| Crystal | Case | Method | Remark | Result |
|---|---|---|---|---|
| β-Ga2O3 (C2/m) with Ta on 4.17% of the Ga sites (1.6×10²¹ cm⁻³) | periodic array of neutral dopants, site beside 6 O, at the undoped r2SCAN lattice, site symmetry m, no spin-orbit coupling | TASK on r2SCAN geometries | not checked against measurements; dopant states pin the Fermi level, so the carrier count is an estimate | calculated mean energy of the majority-spin impurity band in the gap (above the valence band edge) 4.00 eV; calculated bottom of the majority-spin impurity band in the gap (above the valence band edge) 3.89 eV; calculated top of the majority-spin impurity band in the gap (above the valence band edge) 4.05 eV; filling of the majority-spin impurity band in the gap 100 %; share on Ta of the majority-spin impurity band in the gap 78 %; share on Ta's neighbors of the majority-spin impurity band in the gap 9 % |
| α-Ga2O3 (R-3c) with Ce on 3.12% of the Ga sites (1.3×10²¹ cm⁻³) | periodic array of neutral dopants, at the undoped r2SCAN lattice, no spin-orbit coupling | LAK on r2SCAN geometries | not checked against measurements; dopant states pin the Fermi level, so the carrier count is an estimate; the valence band edge is ill-defined | calculated mean energy of the majority-spin impurity band in the gap (above the valence band edge) 0.17 eV; calculated bottom of the majority-spin impurity band in the gap (above the valence band edge) 0.02 eV; calculated top of the majority-spin impurity band in the gap (above the valence band edge) 0.26 eV; filling of the majority-spin impurity band in the gap 100 %; share on Ce of the majority-spin impurity band in the gap 7 %; share on Ce's neighbors of the majority-spin impurity band in the gap 44 % |
| F-doped 2H-WS2 (P63/mmc, 6.25% of S sites substituted, 2.3×10²¹ cm⁻³) | bulk layered crystal, periodic neutral dopants, undoped r2SCAN+rVV10 lattice, site symmetry m, no SOC | HSE06 on r2SCAN+rVV10 geometries | not checked against measurements; another form is close in energy, and other methods may prefer it | calculated mean energy of the majority-spin impurity band in the gap (above the valence band edge) 0.07 eV; calculated bottom of the majority-spin impurity band in the gap (above the valence band edge) -0.04 eV; calculated top of the majority-spin impurity band in the gap (above the valence band edge) 0.22 eV; filling of the majority-spin impurity band in the gap 100 %; share on F of the majority-spin impurity band in the gap 6 %; share on F's neighbors of the majority-spin impurity band in the gap 73 % |
| 2H-MoS2 (P63/mmc) substitutionally doped with bromine to 7.7×10²⁰ cm⁻³ (2.08% of the sulfur sites) | bulk layered host, neutral dopants in periodic supercell geometry, lattice held at undoped r2SCAN+rVV10 values, site sym. 3m, w/o SOC | HSE06 on r2SCAN+rVV10 geometries | not checked against measurements; another form is close in energy, and other methods may prefer it; its carriers are neither clearly free nor bound | calculated mean energy of the majority-spin impurity band in the gap (above the valence band edge) 1.23 eV; calculated bottom of the majority-spin impurity band in the gap (above the valence band edge) 1.00 eV; calculated top of the majority-spin impurity band in the gap (above the valence band edge) 1.30 eV; filling of the majority-spin impurity band in the gap 50 %; share on Br of the majority-spin impurity band in the gap 8 %; share on Br's neighbors of the majority-spin impurity band in the gap 61 % |
| C-doped cubic BN (F-43m) with 3.12% of the B sites substituted (2.7×10²¹ cm⁻³) | without spin-orbit coupling, r2SCAN cell size and shape kept as before doping, periodically spaced neutral dopants, local point group 3m | DFT-r2SCAN | not checked against measurements | calculated mean energy of the majority-spin impurity band in the gap (above the valence band edge) 3.36 eV; calculated bottom of the majority-spin impurity band in the gap (above the valence band edge) 3.02 eV; calculated top of the majority-spin impurity band in the gap (above the valence band edge) 3.48 eV; filling of the majority-spin impurity band in the gap 100 %; share on C of the majority-spin impurity band in the gap 45 %; share on C's neighbors of the majority-spin impurity band in the gap 32 % |
| SiC (polytype 4H, P63mc) with 7.6×10²⁰ cm⁻³ of Mg impurities at 1.56% occupancy of the C sublattice | ordered neutral dopants, h site next to 4 Si, undoped-host r2SCAN lattice, site symmetry Cs, no SOC | LAK on r2SCAN geometries | not checked against measurements; another form is close in energy, and other methods may prefer it | calculated mean energy of the majority-spin impurity band in the gap (above the valence band edge) 1.50 eV; calculated bottom of the majority-spin impurity band in the gap (above the valence band edge) 1.23 eV; calculated top of the majority-spin impurity band in the gap (above the valence band edge) 1.74 eV; filling of the majority-spin impurity band in the gap 100 %; share on Mg of the majority-spin impurity band in the gap 6 %; share on Mg's neighbors of the majority-spin impurity band in the gap 38 % |
| AlP (F-43m) with O on 6.25% of the P sites (1.5×10²¹ cm⁻³) | periodic array of neutral dopants, at the undoped r2SCAN lattice, site symmetry 3m, no spin-orbit coupling | HSE06 on r2SCAN geometries | not checked against measurements | calculated mean energy of the majority-spin impurity band in the gap (above the valence band edge) 1.53 eV; calculated bottom of the majority-spin impurity band in the gap (above the valence band edge) 1.14 eV; calculated top of the majority-spin impurity band in the gap (above the valence band edge) 1.61 eV; filling of the majority-spin impurity band in the gap 100 %; share on O of the majority-spin impurity band in the gap 13 %; share on O's neighbors of the majority-spin impurity band in the gap 36 % |
| Sn-doped GaN (P63mc, 2.78% of N sites substituted, 1.2×10²¹ cm⁻³) | neutral dopants on a regular lattice, r2SCAN cell of the dopant-free crystal, SOC off | DFT-r2SCAN | not checked against measurements | calculated mean energy of the majority-spin impurity band in the gap (above the valence band edge) 1.31 eV; calculated bottom of the majority-spin impurity band in the gap (above the valence band edge) 0.88 eV; calculated top of the majority-spin impurity band in the gap (above the valence band edge) 1.73 eV; filling of the majority-spin impurity band in the gap 100 %; share on Sn of the majority-spin impurity band in the gap 34 %; share on Sn's neighbors of the majority-spin impurity band in the gap 23 % |